{"formula": "La1 Pt1 Sb1", "sg": "P3m1", "xc": "HSE06", "elastic stiffness c13 [GPa]": 48.61, "elastic stiffness c33 [GPa]": 118.8, "elastic stiffness c44 [GPa]": 38.30, "VRH Poisson's ratio": 0.330, "longitudinal wave velocity of the polycrystalline aggregate [km/s]": 3.824, "aggregate shear-wave velocity VS [km/s]": 1.924}
{"formula": "Mg3 Mn1 Y2", "sg": "P4/mmm", "xc": "PBEsol", "elastic stiffness c13 [GPa]": 42.29, "elastic stiffness c33 [GPa]": 54.85, "elastic stiffness c44 [GPa]": 44.80, "maximum atom-resolved spin moment [Bohr magnetons]": 3.765, "VRH Poisson's ratio": 0.289, "longitudinal wave velocity of the polycrystalline aggregate [km/s]": 4.556}